Calculated properties

Q: What does rMS-RPBEl give for CoAl3 in P63/mmc (+2.25% [0001] uniaxial strain, lateral dimensions fixed)?
A: The calculated energy band gap is 0.00 eV.

Q: What does r2SCAN meta-GGA give for MgBeHg2Te4 in P3m1?
A: The K0 is 42 GPa.

Task: estimate the DFT (PBEsol) result for V2Pd3 in I4/mmm ([110] axis strained uniaxially by +3%).
Answer: density of states within about 0.2 eV of the Fermi energy 1.001 states/eV per atom, energy relative to the unstrained structure 5.192 meV atom⁻¹ and uniaxial stress σ (positive in tension) 4.243 GPa

Task: estimate the DFT (PBEsol) result for Cs2MnCl5Br in I4mm (parallel magnetic moments).
Answer: magnetization M 0.33 μ_B/atom

Q: What does HSE06 hybrid DFT give for ordered CoPSe0.75S0.25 in R3?
A: The calculated lowest direct bandgap is 2.164 eV and the hole effective mass (harmonic mean over directions) is 0.316 m_e.

Task: estimate the DFT (PBEsol) result for Mg3Cd2ZnO6 in P3m1.
Answer: Hill-averaged shear modulus GH 29.23 GPa, E_VRH 80.81 GPa, C11 153.8 GPa, C12 90.03 GPa and C13 93.19 GPa

Q: What does DFT-LDA give for TaSe2 in R-3m ([1-100] axis strained uniaxially by +1.6%)?
A: The density of states within about 0.2 eV of the Fermi energy is 0.587 states/eV per atom and the Fermi velocity averaged over the Fermi surface is 4.630 10⁵ m/s.

Q: What does DFT (PBEsol) give for TiZnPt10P2 in I4/mmm?
A: The heat of formation is -0.61 eV per atom.

Q: What does r2SCAN meta-GGA give for Sc3GaO in Pmmm?
A: The heat of formation is -1.57 eV per atom.

Q: What does HSE06+D3(BJ) give for HfTi2Se6 in C2/m (remark: doubtful)?
A: The calculated energy band gap is 0.25 eV.

Task: estimate the WC result for NiAuIn in Imma ([010] axis strained uniaxially by +1.6%).
Answer: calculated energy band gap 0.00 eV

Q: What does r2SCAN meta-GGA give for Ga2AlAs3 in I-4m2?
A: The volume per atom is 22.8 Å³ per atom.

Q: What does RPA@PBEsol give for Fe2MnNi in Fm-3m (remark: doubtful: it includes the strain energy of another functional's geometry)?
A: The heat of formation is 0.09 eV per atom.

Task: estimate the optB86b-vdW result for Hf4CB in I41md.
Answer: calculated energy band gap 0.00 eV

Task: estimate the DFT (PBEsol) result for AgCu2S2O10 in C2/m.
Answer: 589 nm refractive index 1.051, optical extinction coefficient at a wavelength of 589 nm 0.700, 193 nm refractive index 2.056 and optical extinction coefficient at a wavelength of 193 nm 0.183

Q: What does MACE-MPA-0 (machine-learned potential) give for TiTaO4 in I-4m2 (+1.6% biaxial strain in (001), no Poisson relaxation)?
A: The energy relative to the unstrained structure is 7.646 meV atom⁻¹ and the average in-plane stress (σxx + σyy)/2 (tensile > 0) is 5.827 GPa.

Q: What does optB88-vdW give for AlBi3Mo4N12 in C2?
A: The calculated energy band gap is 0.82 eV.

Task: estimate the DFT (PBEsol) result for PtCuZn4 in C2/m.
Answer: density of states within about 0.2 eV of the Fermi energy 0.300 states/eV per atom

Task: estimate the r²SCAN+D3(BJ) result for UCd2O5 in C2/c.
Answer: calculated energy band gap 2.25 eV

Q: What does r2SCAN meta-GGA give for Al3B2Sb5 in I-4m2 (biaxial ε∥ = -4.5%, (001) plane)?
A: The average in-plane stress (σxx + σyy)/2 (tensile > 0) is -6.292 GPa.

Q: What does HISS give for HfRhPb in Pnma?
A: The density of states within about 0.4 eV of the Fermi energy is 0.427 states/eV per atom.

Q: What does MACE-MPA-0 (machine-learned potential) give for In2B3N5 in I-4m2?
A: The volume per atom is 9.1 Å³ per atom.

Task: estimate the r2SCAN meta-GGA result for TiWB2 in Amm2.
Answer: unit cell dimension a 3.074 Å, b lattice parameter 3.174 Å, length of lattice vector c 8.416 Å, ρ_calc 10.24 g cm⁻³ and ⟨dNN⟩ 2.084 Å

Task: estimate the HSE06 hybrid DFT result for YZrSbO6 in P-31c.
Answer: relative energy E_rel (reference: P312 ordering) -2.970 meV atom⁻¹